Computed values

formula, space group, case, theory, result
Sc₁₈O₄N₁₃H, "P4/mmm, no. 123", -, r2SCAN, width of the clear window above the lowest plasmon 0.00 eV; width of the hyperbolic range of photon energy 0.00 eV; chroma C* 40; lightness L* 41; redness a* 40; yellowness b* 2
ordered ZrSn₀.₅Ge₀.₅Te, "P4/nmm, no. 129", spin-orbit: if heavy, "the Boltzmann equation for a metal (r2SCAN, scaled by Ziman's formula, with PBEsol's spin-orbit correction)", "phonon-limited resistivity at 77 K by Ziman's formula in r2SCAN, with any correction for spin-orbit coupling 7.76 μΩ cm"